Computed values

gas-phase dissociative electron attachment e⁻ + B(OiPr) → B + OiPr⁻ | PBE0-D3(BJ)//ωB97X-D3(BJ) (remark: not checked against measurements) | thermodynamic energy threshold E_thr at 0 K 4.58 eV
the gas-phase dissociative ionization e⁻ + ScH3 → ScH2⁺ + H + 2 e⁻ | B2GP-PLYP-D3(BJ)//ωB97X-D3(BJ) (remark: not checked against measurements; a ground state's spin is unsure) | thermodynamic energy threshold E_thr at 0 K 9.68 eV
gas-phase dissociative ionization e⁻ + AlMeI → AlI⁺ + CH3 + 2 e⁻ | CCSD(T)//ωB97X-D3(BJ) (remark: not checked against measurements) | thermodynamic energy threshold E_thr at 0 K 10.21 eV
gas-phase dissociative ionization e⁻ + Ni(CO)3(NMe3) → Ni(CO)3 + NMe3⁺ + 2 e⁻ | PBE0-D3(BJ)//ωB97X-D3(BJ) (remark: not checked against measurements) | thermodynamic energy threshold E_thr at 0 K 8.28 eV